Simulation summary

Within LDA on r²SCAN+rVV10 geometries, a freestanding HfO2 membrane with (001) faces and 6 cation layers, derived from the antipolar orthorhombic Pbca polymorph (2 adsorbed HF per face per 52 Å² surface unit cell, indices based on a 10.0 × 5.2 × 5.0 Å unit cell) (remark: not checked against measurements; the bare film is only metastable) is found to have an adsorption energy per HF relative to the bare film (negative if favorable) of -2.613 eV.